Computed values

- silicon vacancy near the interface of SiO2 with the (001) surface of relaxed Si0.5Ge0.5, 8.9 angstroms inside the Si0.5Ge0.5 from interface 2, at a site with 2 Ge and 2 Si bonds: HISS (remark: one site in one model; a nearby site is lower; a lower state of another sort isn't counted; the same calculation in HSE06 missed its lab check) effective correlation energy U (charge -3) 0.38 eV
- sapphire (Al2O3), interstitial Mo atom, total spin moment of 2 μB in the +4 charge state and 3 μB in the +3 charge state: r²SCAN (remark: the same atoms are lower as another defect; an unsure charge correction; such energies were too low in their lab check) vertical emission energy if radiative (electron capture at charge +4) 5.31 eV, vertical photoionization energy (hole release from charge +4) 1.84 eV
- the reaction MoO2Cl2* → MoOCl2* + O* on Si-terminated tetragonal MoSi2(112) precovered with 5.6 I per nm², 1.24 nm² cell: harmonic transition-state theory on r2SCAN+rVV10//rev-vdW-DF2 (remark: the same calculation in rev-vdW-DF2 missed its lab check on clean surfaces' barriers; the surface itself rearranges; the layer rearranges into a higher form than its reference, and a lower one may exist; the search may have missed a lower arrangement of the layer; may be too fast, as any rise to the separated fragments isn't counted) log10 of the forward rate constant in s⁻¹ (200 °C) 7.9, log10 of the forward rate constant in s⁻¹ (300 °C) 8.9, log10 of the forward rate constant in s⁻¹ (400 °C) 9.5, log10 of the reaction probability per collision from the gas (300 °C, if the layer doesn't block it) 0.0
- zinc-blende SiGe (F-43m), interstitial Mn, an ordered alloy, charge +1, spin 2, about C3v symmetry, nucleus: Si with 4 Ge at 2.39 to 2.40 Å, 4.61 Å from the atom with the most spin, mean of 6 alike: r2SCAN on HSE06 geometries (remark: the isotropic part lacks core polarization) isotropic ²⁹Si hyperfine coupling a -3.05 MHz, axial ²⁹Si hyperfine coupling b (A∥ = a + 2b) -0.30 MHz
- amorphous In-Ga-Zn oxide (In:Ga:Zn = 1:2:1), In atom (bonded to 5 O; 2.94 Å from the defect) at an O vacancy holding two H (charge +2; as one H on metal and a hydroxyl; the missing O was bonded to 1 In, 1 Ga and 1 Zn; nearest metals Zn at 1.9 Å, Ga at 2.1 Å, In at 2.9 Å, Ga at 3.3 Å and Ga at 3.3 Å): r²SCAN (remark: such values missed their lab check, which had only other elements; a learned potential made the glass) quadrupole coupling C_Q of ¹¹⁵In 159 MHz, field-gradient asymmetry η 0.82
- TiN(111), with a full layer of O in the places of the next N, and H on one O in three, surface O atom (bonded to 3 Ti; accepting an H bond from N; 0.1 Å below the adsorbate-free surface's top heavy atom) beside reacted HfCp(NMe2)3 (turned into C11H24HfN3 (with H from the slab, with no bond to the surface)), coverage 0.62 per nm²: PBEsol ΔSCF on r2SCAN+rVV10 geometries (remark: its lab check passed, but had no case like this; an idealized termination; other products may be lower; the hole is probably overscreened in this small cell) core-level O 1s binding energy (from the Fermi level, calibrated to one measured line) 530.24 eV
- alpha-cristobalite SiO2 (101) surface carrying 4.9 × 10¹⁴ single silanols/cm², band of the Si-O stretch of OH bonded to Ru and Si (one mode per cell) at the reacting site before the step O-Ru(EtCp)* + N2H4 → O-Ru(NHNH2)* + EtCpH (earlier: Ru(EtCp)(dmpd) binds at O-H and loses dmpd as Hdmpd; dmpd = 2,4-dimethylpentadienyl), 1.6 nm² supercell: GGA-PBEsol (remark: such values missed their lab check in r2SCAN+rVV10; another conformer than in r2SCAN+rVV10) harmonic wavenumber 846 cm-1
- pristine β-Ga2O3(010), surface O atom (bonded to H and 2 Ga; 0.1 Å below the adsorbate-free surface's top heavy atom) beside the adsorbed product of the step H2 → H* + H* (H2 dissociates at a bond to H), coverage = 0.73/nm2: HSE06 ΔSCF on r2SCAN+rVV10 geometries (remark: its lab check passed, but had no case like this; the surface is metastable, as it has a lower form; the product may have lower forms) core-level O 1s binding energy (from the vacuum level of the adsorbate-free surface, calibrated to one measured line) 538.12 eV, core-level O 1s binding-energy shift (relative to the substrate's own line) 1.83 eV